{"formula": "gas-phase reaction MoOCl2F2 + HF → MoOClF3 + HCl", "xc": "transition-state theory with Eckart tunneling on CCSD(T)//ωB97X-D3(BJ)", "remark": "the same calculation in ωB97M-V missed its lab check on rates; its basis overbinds saddles with such heavy atoms, so the barrier is probably too low", "log10 k_HPL at 100 °C (k in cm³/molecule/s)": -17.3, "log10 k_HPL at 200 °C (k in cm³/molecule/s)": -16.5, "log10 k_HPL at 300 °C (k in cm³/molecule/s)": -15.9, "log10 k_HPL at 400 °C (k in cm³/molecule/s)": -15.4}
{"formula": "the gas-phase protolysis Ir(OH)3F3 + H2O → Ir(OH)4F2 + HF", "xc": "transition-state theory with Eckart tunneling on CCSD(T)//ωB97X-D3(BJ)", "remark": "the same calculation in ωB97M-V missed its lab check on rates; strong spin-orbit coupling is left out; its basis overbinds saddles with such heavy atoms, so the barrier is probably too low", "log10 k_HPL at 100 °C (k in cm³/molecule/s)": -35.5, "log10 k_HPL at 200 °C (k in cm³/molecule/s)": -30.7, "log10 k_HPL at 300 °C (k in cm³/molecule/s)": -27.6, "log10 k_HPL at 400 °C (k in cm³/molecule/s)": -25.4}
{"formula": "the gas-phase oxidative addition Mo(C6H6)(CO)2 + SiH2Cl2 → Mo(SiH2Cl)(C6H6)Cl(CO)2", "xc": "transition-state theory with Eckart tunneling on PW6B95-D3(BJ)//ωB97X-D3(BJ)", "remark": "the same calculation in ωB97M-V missed its lab check on rates; part of the path wasn't followed, so the barrier may be higher; overstated, as the saddle lies below the reactants; may be far slower at low pressure", "log10 k_HPL at 100 °C (k in cm³/molecule/s)": -9.6, "log10 k_HPL at 200 °C (k in cm³/molecule/s)": -10.2, "log10 k_HPL at 300 °C (k in cm³/molecule/s)": -11.0, "log10 k_HPL at 400 °C (k in cm³/molecule/s)": -11.7}
{"formula": "gas-phase ligand exchange Mo((CH3)3CN)2Cl2 + Si2H6 → MoH((CH3)3CN)2Cl + SiH3SiH2Cl", "xc": "transition-state theory with Eckart tunneling on r2SCAN-D4//ωB97X-D3(BJ)", "remark": "not checked against measurements", "log10 k_HPL at 100 °C (k in cm³/molecule/s)": -27.2, "log10 k_HPL at 200 °C (k in cm³/molecule/s)": -24.7, "log10 k_HPL at 300 °C (k in cm³/molecule/s)": -23.0, "log10 k_HPL at 400 °C (k in cm³/molecule/s)": -21.8}
{"formula": "gas-phase oxidative addition WCp2 + NH3 → WH(NH2)Cp2", "xc": "transition-state theory with Eckart tunneling on ωB97M-V//ωB97X-D3(BJ)", "remark": "this method missed its lab check on rates; needs a change of spin, so may be far slower; another path, which needs no crossing of spins, may set the rate; may be far slower at low pressure; strong spin-orbit coupling is left out", "singlet-channel log₁₀[k∞(100 °C)/(cm³ molecule⁻¹ s⁻¹)]": -19.5, "singlet-channel log₁₀[k∞(200 °C)/(cm³ molecule⁻¹ s⁻¹)]": -18.3, "singlet-channel log₁₀[k∞(300 °C)/(cm³ molecule⁻¹ s⁻¹)]": -17.4, "singlet-channel log₁₀[k∞(400 °C)/(cm³ molecule⁻¹ s⁻¹)]": -16.8}
{"formula": "gas-phase protolysis Ir(CH2CHCHCH2)Cp + N2H4 → Ir(CH2CHCHCH2)(NH2NH) + CpH", "xc": "transition-state theory with Eckart tunneling on PBE0-D3(BJ)//ωB97X-D3(BJ)", "remark": "the same calculation in ωB97M-V missed its lab check on rates", "log10 k_HPL at 100 °C (k in cm³/molecule/s)": -33.1, "log10 k_HPL at 200 °C (k in cm³/molecule/s)": -29.2, "log10 k_HPL at 300 °C (k in cm³/molecule/s)": -26.7, "log10 k_HPL at 400 °C (k in cm³/molecule/s)": -24.9}
{"formula": "oxygen atom transfer between Rh(CH2CHCH2)(CO)2 and N2O to give RhO(CH2CHCH2)(CO)2 and N2 in the gas phase", "xc": "transition-state theory with Eckart tunneling on ωB97M-V//ωB97X-D3(BJ)", "remark": "this method missed its lab check on rates; part of the path wasn't followed, so the barrier may be higher; a far lower saddle may exist", "log10 k_HPL at 100 °C (k in cm³/molecule/s)": -38.8, "log10 k_HPL at 200 °C (k in cm³/molecule/s)": -33.3, "log10 k_HPL at 300 °C (k in cm³/molecule/s)": -29.7, "log10 k_HPL at 400 °C (k in cm³/molecule/s)": -27.1}
{"formula": "gas-phase reaction W(NH2)F5 + NH3 → W(NH2)2F4 + HF", "xc": "transition-state theory with Eckart tunneling on r2SCAN-D4//ωB97X-D3(BJ) (ωB97X-V for some structures)", "remark": "the same calculation in ωB97M-V missed its lab check on rates", "log10 k_HPL at 100 °C (k in cm³/molecule/s)": -22.8, "log10 k_HPL at 200 °C (k in cm³/molecule/s)": -20.9, "log10 k_HPL at 300 °C (k in cm³/molecule/s)": -19.7, "log10 k_HPL at 400 °C (k in cm³/molecule/s)": -18.8}